According to HSEsol, Ca5Pb2SnBr16 in Cm has a ΔHf of -1.74 eV per atom. At the HSE06+D3 level, SnZrTe₄ in Cmc2₁, no. 36 shows a ΔHf of -0.66 eV per atom. At the r2SCAN meta-GGA level, CrB-type titanium monoboride shows a ΔHf of -0.89 eV per atom. Experiment gives TiB (Pnma) a formation enthalpy of -158.8 kJ/mol (literature value). According to r2SCAN meta-GGA, chalcopyrite silver gallium telluride has a ΔHf of -0.34 eV per atom. In the lab, it shows a formation enthalpy of -140.2 kJ/mol. According to HSE06 hybrid DFT, CaGe(BO3)2 in R-3 has a ΔHf of -2.48 eV per atom. According to r2SCAN meta-GGA, Hf3Zr2N4 in C2/m has a ΔHf of -1.75 eV per atom. At the r2SCAN+rVV10 level, CdGa2Cl8 in Pc shows a ΔHf of -1.41 eV per atom. At the r2SCAN meta-GGA level, Al₈Fe₄Th in I4/mmm, no. 139 shows a ΔHf of -0.35 eV per atom. At the r2SCAN+rVV10 level, PdBi₅Ag₁₈Se₁₈ in P1, no. 1 shows a ΔHf of -0.17 eV per atom. At the HSE06+D3 level, Cu2ZnGeTe2S2 in C2 shows a ΔHf of -0.37 eV per atom. At the r2SCAN meta-GGA level, ZrIr₂Si in Cmcm, no. 63 shows a ΔHf of -1.01 eV per atom. According to HSE06+D3, Li2SnSe3 in Cc has a ΔHf of -0.95 eV per atom.